Calculations on 2H-SnS2 (+3.6% shear, axes [1-100] and [0001]) with PBE+D3(BJ) yield a lowest optical phonon at the zone centre (negative if imaginary) of 199.2 cm⁻¹.